DFT results

When BiI2SbTe2 (space group Pm, No. 6) is calculated with r²SCAN+D3(BJ), the lowest Γ-point phonon frequency excluding acoustic modes (imaginary reported as negative) is 45.18 cm^-1.
When ordered Hf0.5Zr0.5Ag (space group P4mm, No. 99) is calculated with MACE-MPA-0 (machine-learned potential) (remark: doubtful: it relaxed to a cell whose proportions differ from the given one's by over 8%), the lowest Γ-point phonon frequency excluding acoustic modes (imaginary reported as negative) is 109.5 cm^-1.
When CdI2-type Cl2Mg is calculated with rev-vdW-DF2, the lowest Γ-point phonon frequency excluding acoustic modes (imaginary reported as negative) is 156.8 cm^-1, the Tr(κL)/3 at 300 K is 6.635 W/(m·K), the κph(300 K) perpendicular to the c axis is 9.222 W/(m·K) and the mean κ_lat of the monoisotopic crystal at T = 300 K is 6.776 W/(m·K).
We ran PET-OMAD-S (machine-learned potential) on Ge4S2SeTe (space group Cm, No. 8) and found that its lowest Γ-point phonon frequency excluding acoustic modes (imaginary reported as negative) is 56.85 cm^-1.
When Cd3Hg2SeTe4 (space group R3m) (-2.4% biaxial strain in the (10-10) plane) is calculated with SevenNet-0 (machine-learned potential), the lowest Γ-point phonon frequency excluding acoustic modes (imaginary reported as negative) is 15.10 cm^-1.
When FePt4 intermetallic (space group I4/m, No. 87) is calculated with MACE-MPA-0 (machine-learned potential), the lowest Γ-point phonon frequency excluding acoustic modes (imaginary reported as negative) is 86.49 cm^-1.
When CCdN2 (space group R-3m, No. 166) (under uniaxial strain of +0.75% in the [11-20] direction) is calculated with DFT (r2SCAN), the lowest Γ-point phonon frequency excluding acoustic modes (imaginary reported as negative) is 191.3 cm^-1, the orientationally averaged electronic relative permittivity εr,∞ is 4.140 and the direction-averaged n(0) is 2.035.
We ran DFT (r2SCAN) on Cu2HgPbS4 (space group I-42m) (+2% biaxial strain in the (001) plane, other dimensions held) and found that its lowest Γ-point phonon frequency excluding acoustic modes (imaginary reported as negative) is 46.29 cm^-1.